First-principles data

compound  space group  system  functional  remark  result
cubic diamond (carbon)  -  H interstitial neighboring a substitutional Al impurity, μ$_{tot}$(q = -1) = 1 μB, μ$_{tot}$(q = -2) = 0 μB  DFT-HSE06  the pair isn't bound at some charges; such values missed their lab check  0 K emission peak width (FWHM) for capture of a VBM hole by the -2 charge state 0.27 eV
A-type lanthanum(III) oxide  -  Cr on the La site, μ$_{tot}$(q = +4) = 1 μB, μ$_{tot}$(q = +3) = 0 μB  HISS  an unsure charge correction; such values missed their lab check  full width at half maximum of the emission band at 0 K for electron capture at charge +4 0.47 eV
monoclinic hafnium dioxide  -  missing O atom neighboring C on the O site, at O sites with 3 Hf neighbors (average 2.08 Å) and 3 Hf neighbors (average 2.08 Å), spin moment 1 μB in the +3 charge state and 0 μB in the +2 charge state, with the +2 charge state in a metastable structure  DD-r2SCAN  it has rearranged away from the named sites; one charge is never the lowest (negative U); the host also self-traps holes; such values missed their lab check  0 K emission peak width (FWHM) for capture of a VBM hole by the +2 charge state 0.53 eV
β-trisilicon tetranitride  No. 176  missing N atom neighboring Ti on the Si site, at the N site with 3 Si neighbors (average distance 1.74 Å), spin moment 0 μB in the -1 charge state and 1 μB in the -2 charge state, with the -1 charge state in a metastable structure  DFT-HSE06  such values missed their lab check  full width at half maximum of the emission band at 0 K for electron capture at charge -1 0.53 eV; 0 K emission peak width (FWHM) for capture of a VBM hole by the -2 charge state 0.54 eV
4H-carborundum  No. 186  Sc on the Si site neighboring P on the C site, on the quasi-cubic site of C and the quasi-cubic site of Si, net spin 1 μB at charge +1 and 0 μB at charge 0  DFT-HSE06  such values missed their lab check  full width at half maximum of the emission band at 0 K for electron capture at charge +1 0.41 eV
hafnium zirconate  No. 7  H interstitial neighboring W on the Hf site, total magnetic moment 1 μB for q = +2 and 2 μB for q = +1, metastable configuration at q = +2  DFT-r2SCAN  the pair isn't bound at some charges; the host also self-traps holes; such values missed their lab check  0 K emission peak width (FWHM) for capture of a VBM hole by the +1 charge state 0.53 eV
cubic yttrium(III) oxide  -  Ti on the Y site, Y site surrounded by 6 O atoms averaging 2.28 Å away, m$_{tot}$(q = 0) = 1 μB, m$_{tot}$(q = -1) = 2 μB  HISS  a lower electronic state was found; the host also self-traps holes; such values missed their lab check  0 K emission peak width (FWHM) for capture of a VBM hole by the -1 charge state 0.67 eV